According to LDA, ZrTiS4 (No. 115) (at 16 GPa) has a volume change of -11.00 %.